First-principles data

According to HSE06 hybrid DFT, Fe₃MnCa₄O₁₀ (space group P2₁/c) has a calculated least direct gap of 2.83 eV.
According to HSE06 hybrid DFT, Ruddlesden–Popper FeSr₂O₃F has a calculated least direct gap of 3.89 eV.
At the r2SCAN meta-GGA level, Ba₈Ga₁₀O₄₁B₁₂ (space group P1̄) shows a calculated least direct gap of 4.39 eV.
At the HSE06 hybrid DFT level, SrB₄O₆F₂ (space group P1̄) shows a calculated least direct gap of 7.82 eV and a calculated band gap with spin-orbit coupling of 7.77 eV.
At the HSE06 hybrid DFT level, ScNiZnO₄ (space group C2/c) shows a calculated least direct gap of 2.21 eV.
According to HSE06 hybrid DFT, Li2Ga2GeS6 (space group Fdd2) has a calculated least direct gap of 3.79 eV and a calculated band gap with spin-orbit coupling of 3.74 eV. Measurements on Li2Ga2GeS6 (Fdd2) find a band gap of 3.72 eV (orthorhombic, 80 K).
According to HSE06 hybrid DFT, HfAgKSeS₂ (space group P2₁/m) has a calculated least direct gap of 1.25 eV, a calculated band gap with spin-orbit coupling of 1.20 eV and a calculated least direct gap with spin-orbit coupling of 1.24 eV.
At the HSE06 hybrid DFT level, YbRb₄I₆ (space group R3̄c) shows a calculated least direct gap of 3.14 eV, a calculated band gap with spin-orbit coupling of 2.50 eV and a calculated least direct gap with spin-orbit coupling of 2.50 eV.